[LDA] low-temperature orthorhombic NaCN (space group Pmmn), (001) facet, 14.6 Å thick layer (remark: doubtful: it includes the strain energy of another functional's geometry): surface energy σ = 0.60 J/m^2
[r²SCAN] Ru3CuAl2 (space group P-3m1), (10-10) facet, 3.6 Å thick layer: DOS near EF (about ±0.2 eV) = 1.182 states/eV per atom
[r2SCAN+SOC] Sc3Ga (space group P63/mmc), (0001) facet, 9.8 Å thick layer: DOS near EF (about ±0.2 eV) = 1.439 states/eV per atom
[GGA-PBEsol] Ni2B (space group I4/mmm): DOS near EF (about ±0.4 eV) = 0.411 states/eV per atom
[r²SCAN] Mg4In2N (space group I41/amd), (110) facet, 7.7 Å thick layer (remark: doubtful): DOS near EF (about ±0.2 eV) = 0.386 states/eV per atom
[WC] ordered MoS1.4Se0.2Te0.4, isolated sheet (remark: doubtful): E_vac − E_VBM = 5.58 eV
[rVV10] Y4Ni2Si3Ge (space group Cm): DOS near EF (about ±0.4 eV) = 0.599 states/eV per atom, spin polarization P close to the Fermi level = 9.48 %, largest local magnetic moment (spin contribution) = 0.197 μB
[r2SCAN+D3(BJ)] AgNCO (space group Cmcm): formation energy per atom = 0.36 eV/atom